Within rev-vdW-DF2, RuOF4 on Ru(0001) is found to have an adsorption-induced change in zero-point energy of -0.02 eV, an adsorbate net charge from Bader charge analysis of -1.75 e, a Δφ on adsorption at 1.02 nm² per adsorbate of 1.15 eV and a highest unscaled harmonic adsorbate frequency ω_max of 601 cm^-1.
the fluorine–cadmium neutral-atom pair in isolation (lowest electronic state found, unrestricted calculation) was studied in scalar-relativistic r²SCAN, where its net number of unpaired electrons at 0.5 Å equals 1, its net number of unpaired electrons at 0.6 Å equals 1, its net number of unpaired electrons at 0.7 Å equals 1, its net number of unpaired electrons at 0.8 Å equals 1, its net number of unpaired electrons at 0.9 Å equals 1 and its net number of unpaired electrons at 1 Å equals 1.
The reaction HfCp(NMe2)3 → C11H22HfN3* + H* (by C-H scission; HfCp(NMe2)3 = (cyclopentadienyl)tris(dimethylamido)hafnium) on clean Cu(111) (in-plane cell area 0.88 nm²) was studied in r²SCAN+rVV10, where its Bader charge of the reacting C atom at the transition state equals 0.60 e and its Bader charge of the reacting H atom at the transition state equals -0.26 e.
An O atom (bonded to 1 In, 1 Ga and 2 Zn; 3.28 Å from the defect) at an O vacancy (charge 0; the missing O was bonded to 1 In, 1 Ga and 1 Zn; nearest metals Ga at 1.8 Å, In at 2.1 Å, Zn at 2.4 Å, Ga at 2.8 Å and Ga at 3.2 Å) in amorphous InGaZnO4 was studied in LAK on r²SCAN geometries (remark: such values missed their lab check; a learned potential made the glass; it may ionize in a larger cell), where its nuclear quadrupole coupling constant C_Q of ¹⁷O equals 1.70 MHz.
Within DD-RSH-CAM, a cobalt interstitial in orthorhombic tantalum nitride Ta3N5 [Cmcm] (remark: this charge state isn't settled) is found to have a distance between Co and its nearest neighbor N in the +2 charge state of 2.20 angstrom.
NaCl-type Al0.67Sc0.33N with beryllium substituting for 2.08% of the cations and oxygen for 2.08% of the anions (cell and ions relaxed to zero stress, single Al31Sc16BeN47O SQS cell) was studied in r²SCAN+rVV10, where its effective coordination number of Al equals 5.8, its mean Al bond length equals 2.064 angstrom, its effective coordination number of Sc equals 5.9, its mean Sc bond length equals 2.160 angstrom, its effective coordination number of Be equals 3.0 and its mean Be bond length equals 1.773 angstrom.
Within B3LYP-D4/C-PCM, the first transition state in the aqueous cleavage of the Si-N bond of Si(CH2SiH3)(OH)2-NHSiH3 (a cluster model of SiCN) by acid hydrolysis with H3O⁺ (3 further explicit waters, etchant at 1 mol/L, associative path; at this point: Si-O forms) is found to have a silicon–nitrogen separation along the bond to the leaving group of 1.892 angstrom, an unsigned wavenumber of the imaginary mode of 91 cm^-1, a bond-forming Si–O distance of 2.358 angstrom and an angle between the forming bond and the leaving-group bond of 173 °.
A C atom (bonded to 3 H and O) of intact adsorbed SiMe3(OMe) on clean Mo(110) (surface coverage 0.89 nm⁻²) was studied in r²SCAN on r²SCAN+rVV10 geometries, where its ground-state q_Bader(C) equals 0.40 e, its final-state partial charge on C from Bader analysis, including the charge of the core hole equals -0.64 e and its Bader electrons gained by the adsorbate upon core-hole creation (overestimates the charge transfer) equals 0.46.
electron-impact ion-pair formation from gas-phase P(NH2)2 yielding P(NH2)⁺ and NH2⁻ was studied in PBE0-D3(BJ)//ωB97X-D3(BJ) (remark: not checked against measurements), where its thermodynamic threshold (T = 0 K) equals 10.31 eV.
Within B3LYP-D4/C-PCM, the intermediate in the aqueous oxidation of the Si-Si bond of Si(SiH3)2(OH)-SiH3 (a cluster model of silicon) by HO2⁻ (2 further explicit waters, etchant at 1 mol/L, multistep oxidation; at this point: adduct) is found to have a Si–Si distance to the leaving group of 2.482 angstrom.
the gas-phase reaction SeH(OMe) → SeH2 + HCHO was studied in transition-state theory on r²SCAN-D4//ωB97M-V (remark: not checked against measurements), where its log10 k∞ (s⁻¹) at 200 °C equals -12.6, its log10 k∞ (s⁻¹) at 300 °C equals -8.2 and its log10 k∞ (s⁻¹) at 400 °C equals -5.1.
a layer of SiH adsorbates on the mixed Sc–Si termination of ScSi(010) (axis convention c < a < b) (slab cell with a surface area of 1.16 nm²) was studied in rev-vdW-DF2 (remark: lies above a mixture of thinner and denser layers in rev-vdW-DF2), where its work function at an adsorbate density of 5.2 nm⁻² equals 4.44 eV and its q_Bader per adsorbate (average, 5.2 nm⁻²) equals -0.52 e.